## Pt3Ga7 (Im-3m), neutral Pt interstitial, 40-atom cell
PBEsol results
DOS within ~0.4 eV of E_F: 0.263 states/eV per atom

## SbVS₄ (P6̄m2, no. 187), Ti_V, 1 in 4
LDA results
DOS within ~0.4 eV of E_F: 0.584 states/eV per atom
spin polarization ratio near the Fermi energy: -4.02 %
cell spin magnetic moment: 2.309 μ_B
largest local spin magnetic moment μ_spin: 0.664 μ_B

## SnGe (F-43m), Al substituting for Sn, 6.25% Al
PBEsol results
remark: doubtful
DOS within ~0.4 eV of E_F: 0.118 states/eV per atom

## Ge (I41/amd), under +1% of biaxial strain in the (001) plane
PBEsol results
DOS within ~0.4 eV of E_F: 0.039 states/eV per atom

## Ti₂GeSi₃ (C2, no. 5), Hf_Ti (next to 3 Ge and 7 Si), 1 in 12
PBE results
DOS within ~0.4 eV of E_F: 0.360 states/eV per atom

## Pt₃S₂Se₄ (P3m1, no. 156), Sb_S (site 2 of 2), 1 in 8
PBE+D3(BJ) results
remark: doubtful: the average over energy may be far from the value at the Fermi level itself, and can even change the other way
DOS within ~0.4 eV of E_F: 0.243 states/eV per atom

## SnSi₂Ge₃ (P3m1, no. 156)
r2SCAN results
DOS within ~0.4 eV of E_F: 0.055 states/eV per atom

## NbSeTe (P3̄m1, no. 164), Sb_Se, 1 in 8
PBE+D3(BJ) results
DOS within ~0.4 eV of E_F: 0.704 states/eV per atom

## CoRuMoTi₃ (P4mm, no. 99), Ta_Ti (next to 4 Mo and 4 Ru), under +0.5% of biaxial strain in the (001) plane, 16.7% Ta
WC results
DOS within ~0.4 eV of E_F: 0.747 states/eV per atom
spin polarization ratio near the Fermi energy: 0.01 %
cell spin magnetic moment: 0.345 μ_B
largest local spin magnetic moment μ_spin: 0.307 μ_B

## AlB2-type HfB₂
PBEsol results
DOS within ~0.4 eV of E_F: 0.091 states/eV per atom

## CuPt-ordered Ga₂AsSb (R3m, no. 160)
PBE+D3(BJ) results
DOS within ~0.4 eV of E_F: 0.048 states/eV per atom

## Pt, Cu_Pt, 1 in 27
PBE results
DOS within ~0.4 eV of E_F: 1.465 states/eV per atom

## MoTiS₂Te₂ (P3m1, no. 156), In_Ti, 1 in 4
r2SCAN results
DOS within ~0.4 eV of E_F: 0.315 states/eV per atom

## Mn₂Na₂CS (P4mm, no. 99)
PBEsol results
DOS within ~0.4 eV of E_F: 0.690 states/eV per atom
spin polarization ratio near the Fermi energy: -14.40 %
largest local spin magnetic moment μ_spin: 0.930 μ_B

## ThGe2 (Cmmm)
rev-vdW-DF2 results
DOS within ~0.4 eV of E_F: 0.424 states/eV per atom

## Re₂Na₂AsP (P4mm, no. 99), Te_P, under +3% of biaxial strain in the (001) plane, 1 in 4
LDA results
DOS within ~0.4 eV of E_F: 0.482 states/eV per atom

## CuSe₂ (Pnnm, no. 58), S_Se, 25% S
PBE results
DOS within ~0.4 eV of E_F: 0.482 states/eV per atom

## Pb₈AuAg (C222, no. 21)
PBE results
DOS within ~0.4 eV of E_F: 0.479 states/eV per atom

## Ti₆HfN₇ (P1̄, no. 2), V_Ti⁰ (site 2 of 3), 28-atom cell
PBE results
DOS within ~0.4 eV of E_F: 0.350 states/eV per atom

## B20 AlPt
optB86b-vdW results
remark: doubtful
DOS within ~0.4 eV of E_F: 0.184 states/eV per atom

## SrNi2As2 (Fmmm)
PBE results
DOS within ~0.4 eV of E_F: 0.649 states/eV per atom

## TaB₂ (Cmmm, no. 65)
PBE results
DOS within ~0.4 eV of E_F: 0.318 states/eV per atom

## Al
optB88-vdW results
remark: doubtful
DOS within ~0.4 eV of E_F: 0.369 states/eV per atom

## Pt₂NbSi₃ (Pmc2₁, no. 26), Ge_Si (next to 1 Nb, 5 Pt and 2 Si), 1 in 12
PBEsol results
DOS within ~0.4 eV of E_F: 0.309 states/eV per atom